Simulation summary

r²SCAN+D3(BJ)-ATM predicts that Ba₂LaO₆Sb (No. 12) (lattice parameters set to Ba₂LaBiO₆ values) (remark: without LO-TO splitting) has a highest-frequency Γ mode without LO–TO splitting of 678 1/cm.
SCAN+rVV10 predicts that CuO₄Sr₂ (No. 139) (at a pressure of 4 GPa) has an average volume per atom of 12.5 A^3/atom.